Calculated properties

Within r²SCAN, from the Fermi surface, cubic Ba4ScNb3O12 (space group Im-3m, No. 229) is found to have a mean plasma frequency of 3.05 eV.
Within anisotropic Eliashberg theory in r²SCAN, YPt2B2C (space group I4/mmm) is found to have a superconducting temperature by anisotropic Eliashberg theory in r2SCAN of 20.1 K. When it is measured, the superconducting temperature is 10 K (LuNi2B2C type).
Within r²SCAN, the (012) surface of orthorhombic Cs2LiTaO4 (space group Pca21, No. 29) is found to have a surface energy of 0.24 J/m².
Within r²SCAN, trigonal ThMg2Bi2 (space group P-3m1, No. 164) is found to have a net moment of 0.00 μB per atom.